Calculated properties

r²SCAN + T-matrix and Boltzmann transport run on 4H-SiC, Si-site Be (Be_Si), 4H polytype, hexagonal (h) Si site, charge -2, no free-carrier scattering, 1e20 defects/cm³, averaged over directions (remark: this method missed its lab check on dopants that give free carriers; the defect's scattering is probably a little low; the change in the bonds probably reaches beyond the atoms calculated) finished: lattice thermal conductivity at 300 K (with only the defect's force-constant change) = 314 W/(m K)
PBEsol (partly with r²SCAN force constants) + T-matrix and Boltzmann transport run on 2H-AlN, Al-site Pt (Pt_Al), charge -3, Pt relaxed off the site, no free-carrier scattering, averaged over directions (remark: the same calculation in r2SCAN missed its lab check on dopants that give free carriers; the defect's scattering is probably a little low; rough, as it's largely extrapolated to long waves) finished: lattice thermal conductivity at 300 K (1e21 defects/cm³) = 15.8 W/(m K)